Relaxed structures from a DFT study of a free-standing (001) film of 6 cation layers cut from polar orthorhombic (Pca21) Hf0.5Zr0.5O2; polar axis c, Hf and Zr in alternate planes, 1×2 cell, with 2 × (OH⁻ added on the positive face and H⁺ added on the negative face), doped with 1 Ce for Hf per 53 Å² cell

They can include metastable forms, forms that only their symmetry keeps from distorting, and reference structures, such as a clean host or a free molecule. Many lattices were held, and may come from another functional. Learned potentials proposed many of the starting structures, and made any amorphous part.

A film (1 Ce, 4 H, 11 Hf, 50 O and 12 Zr atoms), relaxed in r2SCAN+rVV10:
78
Lattice="5.0381 0 0 -0.0032 10.4978 0 0 0 30.5" pbc="T T F"
H 1.515 1.896 7.02
O 2.136 1.26 7.405
H 3.465 4.804 7.411
O 2.697 4.194 7.458
O 4.699 6.003 8.081
O 0.618 8.63 8.168
O 0.301 3.217 8.316
O 4.396 0.599 8.698
Zr 3.553 2.456 8.699
Hf 1.201 4.922 8.772
Hf 1.187 10.447 8.809
Zr 4.067 7.72 8.875
O 2.373 6.503 9.744
O 2.775 9.199 9.768
O 2.19 1.32 10.017
O 2.697 3.88 10.005
O 0.401 4.648 10.684
O 4.697 7.225 10.689
O 0.457 9.834 10.737
O 4.521 2.105 10.835
Hf 3.717 0.246 11.134
Hf 3.637 5.38 11.223
Zr 1.508 8.074 11.157
Zr 1.314 2.791 11.309
O 2.353 6.613 12.404
O 2.829 9.249 12.38
O 2.326 1.334 12.495
O 2.743 4.02 12.511
O 4.688 0.639 13.108
O 4.676 5.883 13.097
O 0.516 8.494 13.118
O 0.457 3.283 13.226
Zr 3.723 2.418 13.734
Zr 3.784 7.705 13.698
Hf 1.392 10.306 13.706
Hf 1.377 5.087 13.775
O 2.341 1.215 15.002
O 2.782 3.873 15.024
O 2.371 6.491 14.965
O 2.786 9.125 14.961
O 4.678 1.945 15.63
O 0.445 4.6 15.648
O 4.705 7.191 15.59
O 0.411 9.821 15.581
Hf 3.732 5.423 16.246
Zr 1.403 8.057 16.216
Hf 3.721 0.167 16.251
Zr 1.384 2.775 16.259
O 2.355 1.361 17.531
O 2.386 6.643 17.489
O 2.765 9.27 17.518
O 2.807 4.013 17.554
O 4.708 0.674 18.101
O 0.437 3.295 18.138
O 4.733 5.957 18.095
O 0.436 8.55 18.122
Hf 1.415 5.095 18.716
Zr 3.72 2.424 18.79
Zr 3.749 7.729 18.757
Hf 1.346 10.317 18.827
O 2.207 1.313 20.042
O 2.4 6.487 20.007
O 2.754 9.109 20.021
O 2.807 3.89 20.166
O 0.462 4.64 20.461
O 4.657 1.882 20.632
O 0.405 9.743 20.697
O 4.72 7.156 20.805
Zr 1.244 2.83 21.246
Hf 3.811 5.38 21.22
Zr 1.513 8.024 21.256
Ce 3.462 0.213 21.647
O 2.377 6.281 22.538
O 2.296 1.89 22.607
O 4.576 4.016 22.642
O 2.437 9.159 22.64
H 3.995 3.496 23.211
H 2.491 6.433 23.48

A film (1 Ce, 4 H, 11 Hf, 50 O and 12 Zr atoms), relaxed in r2SCAN+rVV10:
78
Lattice="5.0381 0 0 -0.0032 10.4978 0 0 0 30.5" pbc="T T F"
H 1.479 1.915 7.013
O 2.103 1.277 7.39
O 2.667 4.207 7.444
H 3.435 4.818 7.399
O 4.669 6.016 8.07
O 0.595 8.639 8.159
O 0.271 3.231 8.299
O 4.367 0.61 8.667
Zr 3.524 2.466 8.682
Hf 1.171 4.935 8.759
Hf 1.157 10.461 8.793
Zr 4.039 7.735 8.862
O 2.343 6.516 9.729
O 2.748 9.213 9.759
O 2.162 1.329 10.004
O 2.667 3.89 9.99
O 0.371 4.657 10.672
O 4.667 7.236 10.676
O 0.424 9.848 10.719
O 4.493 2.112 10.814
Hf 3.685 0.257 11.125
Zr 1.477 8.089 11.141
Hf 3.606 5.391 11.207
Zr 1.284 2.8 11.294
O 2.32 6.624 12.386
O 2.795 9.262 12.371
O 2.295 1.346 12.485
O 2.713 4.029 12.497
O 4.658 0.651 13.094
O 4.643 5.893 13.08
O 0.482 8.509 13.101
O 0.426 3.289 13.212
Zr 3.693 2.428 13.724
Zr 3.75 7.716 13.68
Hf 1.359 10.315 13.696
Hf 1.345 5.098 13.756
O 2.336 6.502 14.946
O 2.311 1.221 14.993
O 2.753 3.882 15.01
O 2.75 9.133 14.954
O 4.643 1.949 15.626
O 0.414 4.606 15.623
O 4.676 7.201 15.557
O 0.375 9.835 15.573
Hf 3.683 0.168 16.249
Zr 1.349 2.782 16.236
Hf 3.704 5.441 16.219
Zr 1.364 8.066 16.21
O 2.314 1.375 17.526
O 2.782 4.031 17.546
O 2.364 6.658 17.465
O 2.724 9.278 17.514
O 4.726 5.975 18.036
O 4.659 0.681 18.12
O 0.41 3.293 18.103
O 0.389 8.57 18.109
Hf 1.383 5.114 18.691
Zr 3.691 2.461 18.761
Zr 3.718 7.709 18.768
Hf 1.313 10.313 18.81
O 2.42 6.427 19.962
O 2.742 9.151 20.021
O 2.232 1.274 20.053
O 2.767 3.843 20.198
O 0.409 4.591 20.4
O 4.658 1.902 20.615
O 4.701 7.137 20.745
O 0.321 9.833 20.71
Zr 3.569 0.129 21.238
Zr 1.183 2.878 21.227
Hf 3.755 5.399 21.246
Ce 1.582 7.94 21.643
O 2.408 1.828 22.617
O 4.791 3.969 22.617
O 2.548 6.264 22.581
O 2.805 9.454 22.625
H 4.347 3.592 23.381
H 2.213 1.472 23.487

A film (1 Ce, 4 H, 11 Hf, 50 O and 12 Zr atoms), relaxed in r2SCAN+rVV10:
78
Lattice="5.0381 0 0 -0.0032 10.4978 0 0 0 30.7" pbc="T T F"
H 1.511 1.893 6.996
O 2.135 1.255 7.374
O 2.7 4.186 7.427
H 3.467 4.797 7.382
O 4.701 5.995 8.053
O 0.623 8.62 8.134
O 0.303 3.21 8.282
O 4.399 0.59 8.655
Zr 3.556 2.447 8.665
Hf 1.204 4.914 8.742
Zr 4.071 7.714 8.843
Hf 1.189 10.438 8.775
O 2.375 6.494 9.711
O 2.778 9.189 9.74
O 2.193 1.308 9.988
O 2.7 3.869 9.974
O 0.405 4.636 10.653
O 4.699 7.215 10.658
O 0.455 9.821 10.698
O 4.526 2.092 10.799
Hf 3.72 0.236 11.104
Zr 1.508 8.065 11.124
Hf 3.64 5.37 11.191
Zr 1.32 2.78 11.277
O 2.354 6.604 12.368
O 2.826 9.243 12.354
O 2.329 1.322 12.472
O 2.75 4.008 12.484
O 4.697 0.623 13.064
O 4.68 5.875 13.058
O 0.517 8.488 13.092
O 0.462 3.27 13.19
Zr 3.735 2.397 13.702
Hf 1.376 5.077 13.737
Zr 3.779 7.698 13.663
Hf 1.396 10.293 13.684
O 2.37 6.478 14.929
O 2.784 9.11 14.944
O 2.359 1.188 14.987
O 2.798 3.855 15.007
O 4.704 7.179 15.534
O 4.703 1.906 15.566
O 0.451 4.589 15.593
O 0.409 9.814 15.573
Zr 1.388 2.752 16.213
Hf 3.736 5.41 16.201
Zr 1.388 8.041 16.187
Hf 3.729 0.168 16.251
O 2.377 6.626 17.447
O 2.374 1.382 17.54
O 2.754 9.265 17.498
O 2.82 4.019 17.589
O 0.406 3.251 17.976
O 4.758 5.994 17.977
O 4.699 0.699 18.132
O 0.407 8.558 18.104
Hf 1.363 5.047 18.659
Zr 3.727 7.684 18.704
Hf 1.361 10.333 18.782
Zr 3.731 2.473 18.856
O 2.309 6.438 19.967
O 2.706 9.033 19.983
O 2.271 1.19 20.078
O 0.033 4.425 20.089
O 2.529 3.873 20.306
O 4.659 1.866 20.692
O 0.341 9.677 20.674
O 4.666 7.062 20.792
Zr 1.455 7.951 21.21
Hf 3.735 5.328 21.273
Ce 3.49 0.074 21.509
Zr 0.947 3.085 21.451
O 2.199 6.215 22.5
O 4.762 4.191 22.586
O 2.418 9.1 22.579
O 2.107 1.89 22.761
H 2.2 6.279 23.458
H 2.215 2.035 23.704

A film (1 Ce, 4 H, 11 Hf, 50 O and 12 Zr atoms), relaxed in r2SCAN+rVV10:
78
Lattice="5.0381 0 0 -0.0032 10.4978 0 0 0 30.6" pbc="T T F"
H 1.483 1.933 6.983
O 2.106 1.296 7.362
O 2.67 4.228 7.418
H 3.438 4.838 7.373
O 4.672 6.037 8.044
O 0.599 8.658 8.129
O 0.273 3.252 8.273
O 4.372 0.63 8.638
Zr 3.527 2.485 8.655
Hf 1.174 4.955 8.733
Zr 4.044 7.757 8.837
Hf 1.16 10.48 8.765
O 2.347 6.535 9.708
O 2.751 9.231 9.732
O 2.166 1.348 9.974
O 2.671 3.91 9.964
O 0.374 4.675 10.645
O 4.671 7.253 10.65
O 0.428 9.862 10.691
O 4.497 2.128 10.788
Hf 3.687 0.274 11.097
Zr 1.482 8.104 11.117
Hf 3.611 5.409 11.183
Zr 1.288 2.818 11.266
O 2.799 9.276 12.345
O 2.325 6.641 12.369
O 2.298 1.36 12.451
O 2.718 4.047 12.47
O 4.66 0.663 13.067
O 4.649 5.909 13.058
O 0.482 8.52 13.073
O 0.432 3.307 13.185
Zr 3.696 2.445 13.692
Hf 1.352 5.113 13.735
Zr 3.756 7.727 13.663
Hf 1.361 10.327 13.665
O 2.341 6.512 14.941
O 2.75 9.141 14.925
O 2.312 1.237 14.951
O 2.757 3.898 14.983
O 0.382 9.836 15.545
O 4.646 1.964 15.587
O 0.414 4.623 15.599
O 4.678 7.213 15.553
Hf 3.684 0.18 16.2
Zr 1.355 2.799 16.207
Hf 3.712 5.449 16.216
Zr 1.37 8.072 16.193
O 2.319 1.378 17.471
O 2.786 4.037 17.513
O 2.364 6.669 17.475
O 2.722 9.289 17.48
O 4.675 0.684 18.037
O 0.421 3.321 18.077
O 4.719 5.973 18.067
O 0.391 8.565 18.118
Zr 3.72 2.447 18.714
Hf 1.407 5.119 18.691
Zr 3.704 7.733 18.773
Hf 1.316 10.332 18.756
O 2.234 1.278 19.957
O 2.42 6.448 20.012
O 2.732 9.205 19.993
O 2.811 3.842 20.127
O 0.507 4.63 20.441
O 4.697 1.87 20.529
O 0.302 9.854 20.733
O 4.682 7.146 20.758
Hf 3.827 5.308 21.168
Zr 3.473 0.281 21.309
Zr 1.26 2.797 21.253
Ce 1.474 8.095 21.522
O 2.521 1.825 22.426
O 4.675 3.833 22.558
O 2.746 9.359 22.58
O 2.575 6.008 22.677
H 4.034 3.217 22.952
H 2.684 5.849 23.617

A film (1 Ce, 4 H, 11 Hf, 50 O and 12 Zr atoms), relaxed in r2SCAN+rVV10:
78
Lattice="5.0381 0 0 -0.0032 10.4978 0 0 0 30.6" pbc="T T F"
H 1.484 1.888 7.022
O 2.107 1.252 7.405
H 3.437 4.796 7.414
O 2.669 4.185 7.459
O 4.67 5.995 8.082
O 0.594 8.618 8.17
O 0.273 3.209 8.316
O 4.369 0.589 8.689
Zr 3.525 2.446 8.699
Hf 1.172 4.914 8.773
Hf 1.159 10.438 8.809
Zr 4.041 7.713 8.876
O 2.345 6.493 9.747
O 2.748 9.189 9.769
O 2.162 1.309 10.017
O 2.669 3.87 10.006
O 0.372 4.637 10.685
O 4.668 7.214 10.69
O 0.427 9.822 10.736
O 4.493 2.091 10.832
Hf 3.686 0.234 11.136
Hf 3.608 5.37 11.225
Zr 1.481 8.062 11.156
Zr 1.285 2.781 11.308
O 2.323 6.602 12.407
O 2.797 9.237 12.38
O 2.295 1.322 12.494
O 2.714 4.009 12.513
O 4.655 0.625 13.109
O 4.647 5.873 13.098
O 0.484 8.481 13.121
O 0.426 3.271 13.221
Zr 3.694 2.407 13.733
Zr 3.753 7.692 13.703
Hf 1.361 10.293 13.705
Hf 1.345 5.074 13.775
O 2.307 1.205 15.001
O 2.749 3.861 15.028
O 2.338 6.475 14.971
O 2.752 9.112 14.953
O 4.648 1.933 15.622
O 0.405 4.587 15.64
O 4.664 7.176 15.609
O 0.381 9.806 15.585
Hf 3.69 0.159 16.24
Zr 1.372 8.035 16.216
Zr 1.35 2.77 16.26
Hf 3.694 5.399 16.26
O 2.315 1.356 17.534
O 2.347 6.615 17.501
O 2.73 9.256 17.491
O 2.761 3.996 17.563
O 4.665 0.662 18.092
O 0.395 3.281 18.133
O 4.702 5.922 18.123
O 0.405 8.54 18.126
Zr 3.724 7.692 18.742
Zr 3.706 2.424 18.823
Hf 1.387 5.05 18.774
Hf 1.32 10.325 18.763
O 2.288 1.163 20.037
O 2.336 6.508 20.024
O 2.712 9.12 19.965
O 2.805 3.893 20.154
O 0.416 4.571 20.527
O 4.658 1.821 20.654
O 0.299 9.759 20.734
O 4.695 7.162 20.763
Zr 3.776 5.421 21.235
Hf 3.494 0.083 21.322
Zr 1.509 8.076 21.285
Ce 1.282 2.733 21.577
O 2.599 9.208 22.497
O 2.606 1.546 22.572
O 2.25 6.356 22.555
O 4.388 4.19 22.827
H 2.441 6.576 23.472
H 3.899 3.844 23.578

A film (1 Ce, 4 H, 11 Hf, 50 O and 12 Zr atoms), relaxed in r2SCAN+rVV10:
78
Lattice="5.0381 0 0 -0.0032 10.4978 0 0 0 30.6" pbc="T T F"
H 1.494 1.882 7.008
O 2.116 1.246 7.392
O 2.68 4.179 7.444
H 3.448 4.789 7.399
O 4.679 5.988 8.069
O 0.596 8.617 8.147
O 0.282 3.203 8.297
O 4.377 0.584 8.679
Zr 3.536 2.441 8.684
Hf 1.183 4.908 8.756
Hf 1.168 10.433 8.793
Zr 4.044 7.71 8.853
O 2.35 6.491 9.722
O 2.751 9.183 9.749
O 2.172 1.302 10.006
O 2.68 3.864 9.992
O 0.387 4.629 10.666
O 4.671 7.215 10.67
O 0.431 9.814 10.718
O 4.506 2.089 10.815
Hf 3.699 0.233 11.123
Zr 1.482 8.06 11.135
Hf 3.625 5.367 11.205
Zr 1.3 2.773 11.294
O 2.325 6.597 12.377
O 2.793 9.237 12.354
O 2.312 1.316 12.488
O 2.74 4.002 12.508
O 4.671 5.88 13.046
O 4.678 0.626 13.09
O 0.493 8.487 13.143
O 0.448 3.262 13.204
Zr 3.716 2.4 13.722
Hf 1.352 5.068 13.738
Zr 3.734 7.694 13.665
Hf 1.389 10.295 13.709
O 2.38 6.398 14.938
O 2.818 9.168 14.932
O 2.326 1.224 15
O 2.793 3.842 15.064
O 4.573 7.167 15.529
O 4.693 1.94 15.591
O 0.44 4.608 15.599
O 0.413 9.883 15.634
Zr 1.375 2.776 16.247
Zr 3.701 0.198 16.266
Hf 3.732 5.374 16.261
Ce 1.323 7.966 16.326
O 2.373 1.417 17.567
O 2.508 6.565 17.601
O 2.817 9.289 17.602
O 2.838 4.04 17.713
O 0.419 3.314 17.996
O 4.915 6.11 17.966
O 4.714 0.791 18.24
O 0.413 8.665 18.407
Hf 1.381 5.058 18.805
Hf 1.417 10.445 18.789
Zr 3.764 7.683 18.884
Zr 3.798 2.538 18.972
O 2.273 1.224 20.115
O 4.951 4.322 20.107
O 2.325 6.508 20.101
O 2.682 9.156 20.083
O 2.453 3.933 20.472
O 4.737 7.021 20.824
O 4.599 1.838 20.866
O 0.19 9.714 21.034
Hf 3.433 0.101 21.408
Hf 3.744 5.366 21.386
Zr 1.464 8.118 21.385
Zr 0.945 3.021 21.569
O 2.31 6.387 22.64
O 2.527 9.297 22.626
O 2.274 1.695 22.673
O 4.868 4.251 22.655
H 2.125 1.407 23.579
H 2.386 6.493 23.592

A film (1 Ce, 4 H, 11 Hf, 50 O and 12 Zr atoms), relaxed in r2SCAN+rVV10:
78
Lattice="5.0381 0 0 -0.0032 10.4978 0 0 0 30.6" pbc="T T F"
H 1.533 1.884 7.006
O 2.157 1.246 7.386
H 3.486 4.791 7.404
O 2.718 4.179 7.451
O 4.718 5.985 8.064
O 0.639 8.609 8.156
O 0.321 3.201 8.297
O 4.418 0.581 8.673
Zr 3.574 2.439 8.684
Hf 1.218 4.905 8.76
Hf 1.209 10.431 8.788
Zr 4.085 7.703 8.858
O 2.39 6.483 9.732
O 2.796 9.18 9.747
O 2.212 1.301 9.997
O 2.716 3.86 10
O 0.418 4.627 10.669
O 4.71 7.202 10.673
O 0.48 9.816 10.714
O 4.548 2.083 10.81
Hf 3.74 0.227 11.111
Zr 1.52 8.053 11.136
Hf 3.654 5.356 11.213
Zr 1.335 2.772 11.298
O 2.364 6.589 12.394
O 2.85 9.226 12.354
O 2.361 1.312 12.467
O 2.769 3.997 12.52
O 4.715 0.619 13.094
O 4.698 5.859 13.075
O 0.517 8.478 13.08
O 0.477 3.267 13.205
Zr 3.742 2.391 13.727
Zr 3.793 7.673 13.665
Hf 1.431 10.282 13.672
Hf 1.385 5.062 13.768
O 2.764 9.017 14.923
O 2.324 1.248 14.967
O 2.379 6.444 14.981
O 2.824 3.865 15.073
O 0.527 9.787 15.53
O 4.74 1.954 15.585
O 0.45 4.604 15.623
O 4.688 7.168 15.575
Zr 1.386 7.988 16.206
Zr 1.414 2.777 16.261
Hf 3.737 5.396 16.269
Ce 3.78 0.107 16.37
O 2.344 6.597 17.53
O 2.243 1.375 17.629
O 2.592 9.168 17.609
O 2.794 4.039 17.718
O 0.361 3.312 17.996
O 0.202 8.719 18.043
O 4.757 6.034 18.063
O 4.625 0.829 18.476
Hf 1.318 5.043 18.785
Zr 3.679 7.672 18.782
Hf 1.305 10.376 18.867
Zr 3.76 2.603 19.063
O 4.931 4.275 20.134
O 2.288 6.494 20.084
O 2.664 9.116 20.056
O 2.24 1.206 20.151
O 2.429 3.927 20.482
O 4.723 7.029 20.825
O 0.208 9.691 20.804
O 4.556 1.853 21.015
Hf 3.433 0.096 21.354
Hf 3.74 5.378 21.377
Zr 1.467 8.073 21.364
Zr 0.939 3.024 21.638
O 2.304 6.384 22.637
O 2.506 9.306 22.583
O 2.237 1.678 22.713
O 4.872 4.31 22.676
H 2.076 1.329 23.594
H 2.381 6.486 23.589

A film (1 Ce, 4 H, 11 Hf, 50 O and 12 Zr atoms), relaxed in r2SCAN+rVV10:
78
Lattice="5.0381 0 0 -0.0032 10.4978 0 0 0 30.6" pbc="T T F"
H 1.546 1.893 6.994
O 2.17 1.256 7.372
O 2.74 4.186 7.426
H 3.508 4.796 7.382
O 4.74 5.996 8.057
O 0.667 8.616 8.132
O 0.344 3.211 8.296
O 4.435 0.585 8.635
Zr 3.595 2.442 8.666
Hf 1.248 4.918 8.742
Zr 4.113 7.717 8.848
Hf 1.224 10.437 8.772
O 2.416 6.495 9.713
O 2.813 9.187 9.753
O 2.23 1.303 9.986
O 2.741 3.87 9.972
O 0.448 4.641 10.658
O 4.741 7.211 10.66
O 0.482 9.816 10.691
O 4.556 2.079 10.796
Hf 3.746 0.224 11.11
Zr 1.54 8.068 11.136
Hf 3.682 5.37 11.189
Zr 1.347 2.779 11.27
O 2.397 6.602 12.365
O 2.852 9.239 12.373
O 2.346 1.313 12.469
O 2.793 4.002 12.475
O 4.722 0.61 13.062
O 4.711 5.88 13.081
O 0.54 8.491 13.104
O 0.478 3.28 13.163
Zr 3.761 2.381 13.678
Hf 1.43 5.086 13.707
Zr 3.799 7.699 13.696
Hf 1.419 10.291 13.7
O 2.343 6.54 14.922
O 2.383 1.173 14.993
O 2.794 3.752 14.993
O 2.818 9.131 14.975
O 4.723 1.901 15.549
O 0.602 4.604 15.552
O 4.737 7.237 15.574
O 0.436 9.843 15.616
Zr 1.375 2.73 16.237
Zr 1.423 8.054 16.218
Hf 3.73 0.182 16.264
Ce 3.805 5.306 16.338
O 2.756 9.296 17.537
O 2.334 1.386 17.551
O 2.325 6.674 17.587
O 0.183 3.419 17.841
O 2.634 3.957 17.831
O 0.357 8.634 18.138
O 4.676 0.801 18.19
O 4.764 6.094 18.238
Hf 1.335 10.375 18.746
Zr 3.701 7.746 18.808
Hf 1.31 5.069 18.9
Zr 3.74 2.521 18.979
O 2.61 9.117 20.031
O 2.226 1.183 20.074
O 4.907 4.217 20.133
O 2.319 6.496 20.116
O 2.392 3.923 20.54
O 0.143 9.655 20.794
O 4.556 1.784 20.881
O 4.731 6.983 20.925
Hf 3.394 0.066 21.33
Hf 3.724 5.338 21.417
Zr 1.432 8.057 21.362
Zr 0.904 2.965 21.61
O 2.474 9.287 22.575
O 2.24 1.618 22.662
O 4.839 4.209 22.684
O 2.288 6.353 22.655
H 2.064 1.23 23.525
H 2.359 6.465 23.606

A film (1 Ce, 4 H, 11 Hf, 50 O and 12 Zr atoms), relaxed in r2SCAN+rVV10:
78
Lattice="5.0381 0 0 -0.0032 10.4978 0 0 0 30.5" pbc="T T F"
H 1.517 2.055 7.018
O 2.153 1.381 7.307
H 3.533 4.804 7.347
O 2.759 4.207 7.415
O 4.813 6.026 7.927
O 0.932 8.629 7.998
O 0.342 3.213 8.217
O 4.382 0.484 8.367
Zr 3.612 2.42 8.613
Ce 4.036 7.88 8.573
Zr 1.209 0.003 8.683
Hf 1.251 4.916 8.717
O 2.381 6.486 9.699
O 2.765 9.235 9.847
O 2.738 3.853 9.947
O 2.261 1.3 9.955
O 4.616 1.995 10.63
O 0.405 4.606 10.602
O 4.716 7.185 10.576
O 0.379 9.781 10.568
Hf 3.7 0.214 11.137
Hf 3.661 5.414 11.143
Zr 1.461 8.06 11.101
Zr 1.343 2.783 11.226
O 2.346 6.613 12.355
O 2.782 9.256 12.393
O 2.334 1.347 12.456
O 2.761 4.023 12.459
O 4.705 0.652 13.029
O 4.687 5.902 13.022
O 0.445 3.282 13.122
O 0.468 8.521 13.06
Zr 3.727 2.43 13.692
Hf 1.37 5.082 13.697
Zr 3.752 7.701 13.652
Hf 1.384 10.304 13.687
O 2.352 6.475 14.924
O 2.764 9.113 14.947
O 2.353 1.202 14.962
O 2.782 3.866 15.005
O 4.7 1.908 15.535
O 0.416 4.588 15.544
O 4.684 7.181 15.531
O 0.398 9.822 15.578
Hf 3.704 0.181 16.233
Zr 1.371 2.767 16.191
Hf 3.721 5.413 16.2
Zr 1.374 8.035 16.183
O 2.35 1.394 17.499
O 2.364 6.631 17.458
O 2.743 9.268 17.478
O 2.795 4.04 17.623
O 0.388 3.26 17.935
O 4.755 5.991 17.979
O 4.664 0.73 18.127
O 0.385 8.565 18.093
Hf 1.336 5.042 18.71
Zr 3.72 7.671 18.707
Hf 1.338 10.355 18.699
Zr 3.747 2.512 18.88
O 2.665 9.081 19.944
O 2.266 1.15 19.996
O 4.959 4.281 20.044
O 2.311 6.46 19.99
O 2.447 3.878 20.364
O 4.72 6.998 20.745
O 0.201 9.67 20.7
O 4.59 1.792 20.764
Hf 3.434 0.05 21.24
Zr 1.458 8.044 21.247
Hf 3.737 5.33 21.279
Zr 0.925 2.987 21.479
O 2.267 1.639 22.544
O 2.281 6.336 22.527
O 2.504 9.266 22.471
O 4.839 4.207 22.569
H 2.133 1.334 23.446
H 2.333 6.425 23.482

A film (1 Ce, 4 H, 11 Hf, 50 O and 12 Zr atoms), relaxed in r2SCAN+rVV10:
78
Lattice="5.0381 0 0 -0.0032 10.4978 0 0 0 30.1" pbc="T T F"
H 3.49 4.823 6.985
O 2.042 1.433 7.081
O 2.701 4.247 7.061
H 0.92 2.573 7.204
O 4.769 6.023 7.567
O 0.917 8.611 7.594
O 0.286 3.217 7.656
O 4.37 0.482 8.019
Zr 3.455 2.345 8.194
Ce 4.042 7.913 8.2
Zr 1.218 0.007 8.271
Hf 1.235 4.982 8.36
O 2.348 6.471 9.325
O 2.744 9.216 9.477
O 2.225 1.27 9.626
O 2.664 3.818 9.564
O 4.597 1.98 10.248
O 0.33 4.548 10.159
O 4.701 7.15 10.199
O 0.348 9.741 10.189
Zr 1.433 8.058 10.736
Hf 3.695 0.201 10.763
Hf 3.627 5.391 10.761
Zr 1.307 2.754 10.871
O 2.323 6.595 11.982
O 2.766 9.241 12.027
O 2.321 1.332 12.104
O 2.732 4.012 12.086
O 4.671 5.881 12.63
O 4.697 0.64 12.658
O 0.45 8.506 12.697
O 0.417 3.275 12.754
Zr 3.706 2.411 13.327
Hf 1.351 5.071 13.331
Zr 3.732 7.681 13.276
Hf 1.371 10.288 13.322
O 2.336 1.183 14.603
O 2.763 3.849 14.636
O 2.338 6.459 14.554
O 2.75 9.094 14.58
O 4.683 1.89 15.168
O 0.398 4.572 15.178
O 4.672 7.159 15.154
O 0.383 9.806 15.214
Zr 1.353 2.749 15.825
Hf 3.704 5.396 15.832
Zr 1.356 8.018 15.813
Hf 3.688 0.162 15.869
O 2.333 1.377 17.136
O 2.347 6.614 17.089
O 2.726 9.25 17.113
O 2.777 4.022 17.255
O 0.369 3.241 17.569
O 4.738 5.974 17.61
O 0.368 8.548 17.725
O 4.647 0.711 17.761
Hf 1.319 5.025 18.342
Zr 3.703 7.652 18.34
Hf 1.321 10.336 18.334
Zr 3.726 2.492 18.512
O 2.247 1.133 19.633
O 2.295 6.443 19.622
O 2.649 9.064 19.579
O 4.946 4.266 19.677
O 2.434 3.861 19.995
O 0.185 9.653 20.335
O 4.574 1.775 20.396
O 4.705 6.981 20.379
Hf 3.418 0.034 20.875
Hf 3.723 5.312 20.912
Zr 1.442 8.028 20.882
Zr 0.912 2.968 21.109
O 2.488 9.25 22.105
O 2.255 1.625 22.179
O 4.826 4.188 22.201
O 2.269 6.322 22.16
H 2.129 1.332 23.086
H 2.327 6.417 23.115
